Computed values

Q: What does r2SCAN meta-GGA give for NdAgPo2 (P2_12_12_1, No. 19)?
A: The D_calc is 8.24 g/cc and the energy above the lowest-energy combination of other phases is 55 meV atom⁻¹.

Task: estimate the r2SCAN meta-GGA result for NaOH·H2O (Pna2_1, No. 33).
Answer: D_calc 1.83 g/cc, energy above the lowest-energy combination of other phases 23 meV atom⁻¹ and cohesive energy 3.54 eV atom⁻¹
In the lab, NaOH(H2O) (Pbca) shows a density of 1.71 g/cm³.

Q: What does r2SCAN meta-GGA give for PtB (P4/nmm, No. 129)?
A: The D_calc is 14.64 g/cc, the energy above the lowest-energy combination of other phases is 73 meV atom⁻¹, the cohesive energy is 6.08 eV atom⁻¹ and the N(EF) is 0.41 per eV per atom.
As measured, PtB (hexagonal, P63/mmc) has a density of 17.25 g/cm³ (theoretical density from lattice).

Task: estimate the r2SCAN+rVV10 result for K2TeI2Cl4 (I4/m, No. 87).
Answer: D_calc 3.37 g/cc, energy above the lowest-energy combination of other phases 19 meV atom⁻¹ and cohesive energy 2.67 eV atom⁻¹

Q: What does r2SCAN meta-GGA give for ordered Zr0.875Ti0.125O2 (P1, No. 1)?
A: The D_calc is 5.78 g/cc, the energy above the lowest-energy combination of other phases is 35 meV atom⁻¹ and the cohesive energy is 7.40 eV atom⁻¹.

Q: What does r2SCAN meta-GGA give for YPd2Be3 (Cmmm, No. 65)?
A: The D_calc is 6.67 g/cc, the energy above the lowest-energy combination of other phases is 15 meV atom⁻¹, the cohesive energy is 4.51 eV atom⁻¹ and the N(EF) is 0.39 per eV per atom.

Q: What does r2SCAN meta-GGA give for Au2ThF6 (P-62m, No. 189)?
A: The D_calc is 9.25 g/cc, the energy above the lowest-energy combination of other phases is 284 meV atom⁻¹ and the cohesive energy is 4.55 eV atom⁻¹.

Task: estimate the r2SCAN meta-GGA result for chalcopyrite GaAs0.5P0.5.
Answer: D_calc 4.75 g/cc, energy above the lowest-energy combination of other phases 3 meV atom⁻¹ and cohesive energy 3.47 eV atom⁻¹

Task: estimate the r2SCAN meta-GGA result for La2CI (R-3m, No. 166).
Answer: D_calc 6.34 g/cc, cohesive energy 5.09 eV atom⁻¹ and N(EF) 0.508 per eV per atom

Q: What does GGA-PBEsol give for CaMgIn6 (Fm-3m, No. 225)?
A: The D_calc is 6.42 g/cc and the N(EF) is 0.44 per eV per atom.

Task: estimate the rev-vdW-DF2 result for CICl3 (R3m, No. 160).
Answer: D_calc 2.64 g/cc and energy above the lowest-energy combination of other phases 234 meV atom⁻¹

Task: estimate the r2SCAN meta-GGA result for TlCl (Fm-3m, No. 225).
Answer: D_calc 5.98 g/cc and cohesive energy 2.86 eV atom⁻¹
In experiments on TlCl (Fm-3m), the density is 6.37 g/cm³ (NaCl structure). In experiments on TlCl (Pm-3m), the cohesive energy is 2.6 eV per atom.

Task: estimate the r2SCAN meta-GGA result for ε-Au3In.
Answer: D_calc 15.92 g/cc, energy above the lowest-energy combination of other phases 1 meV atom⁻¹, cohesive energy 3.31 eV atom⁻¹ and N(EF) 0.31 per eV per atom

Q: What does r2SCAN meta-GGA give for Tl2ReNCl4 (P4mm, No. 99)?
A: The D_calc is 5.70 g/cc, the energy above the lowest-energy combination of other phases is 76 meV atom⁻¹ and the cohesive energy is 3.54 eV atom⁻¹.

Q: What does r2SCAN meta-GGA give for Ni2SnP (Pnma, No. 62)?
A: The D_calc is 7.65 g/cc, the energy above the lowest-energy combination of other phases is -2 meV atom⁻¹, the cohesive energy is 4.38 eV atom⁻¹ and the N(EF) is 0.30 per eV per atom.

Q: What does r2SCAN meta-GGA give for Zr3AlC2 MAX phase (P6_3/mmc, No. 194)?
A: The D_calc is 5.61 g/cc, the energy above the lowest-energy combination of other phases is 18 meV atom⁻¹, the cohesive energy is 6.84 eV atom⁻¹ and the N(EF) is 0.26 per eV per atom.
In the lab, it shows a density of 5.77 g/cm³ (theoretical density from lattice parameters).

Q: What does r2SCAN meta-GGA give for Li3SrMg4Pt2 (R-3m, No. 166)?
A: The D_calc is 5.04 g/cc, the energy above the lowest-energy combination of other phases is 65 meV atom⁻¹, the cohesive energy is 2.93 eV atom⁻¹ and the N(EF) is 0.48 per eV per atom.

Q: What does r2SCAN meta-GGA give for Mn3AgAu (I4mm, No. 107)?
A: The D_calc is 9.74 g/cc, the energy above the lowest-energy combination of other phases is 40 meV atom⁻¹, the cohesive energy is 3.36 eV atom⁻¹ and the N(EF) is 0.34 per eV per atom.

Q: What does r2SCAN meta-GGA give for CdGeO3 ilmenite (R-3)?
A: The D_calc is 6.83 g/cc, the energy above the lowest-energy combination of other phases is 12 meV atom⁻¹ and the cohesive energy is 4.33 eV atom⁻¹.
In experiments on CdGeO3 (diopside type, C2/c), the density is 5.7 g/cm³ (direct density measurement).

Task: estimate the GGA-PBE result for HfZr2Al (P4/mmm).
Answer: D_calc 7.73 g/cc, energy above the lowest-energy combination of other phases 8 meV atom⁻¹, cohesive energy 5.83 eV atom⁻¹ and N(EF) 0.74 per eV per atom

Task: estimate the r2SCAN meta-GGA result for RbNbWO6 (P2, No. 3).
Answer: D_calc 6.12 g/cc, energy above the lowest-energy combination of other phases 31 meV atom⁻¹ and cohesive energy 6.16 eV atom⁻¹

Task: estimate the r2SCAN meta-GGA result for HgZn3 (P-6m2).
Answer: D_calc 9.47 g/cc, energy above the lowest-energy combination of other phases 161 meV atom⁻¹, cohesive energy 1.06 eV atom⁻¹ and N(EF) 0.21 per eV per atom

Task: estimate the r2SCAN meta-GGA result for CsTlCl2 (Pm, No. 6).
Answer: D_calc 4.70 g/cc, energy above the lowest-energy combination of other phases 20 meV atom⁻¹ and cohesive energy 3.03 eV atom⁻¹

Task: estimate the r2SCAN meta-GGA result for RbHTe (P6_3mc, No. 186).
Answer: D_calc 3.28 g/cc, energy above the lowest-energy combination of other phases 71 meV atom⁻¹ and cohesive energy 2.40 eV atom⁻¹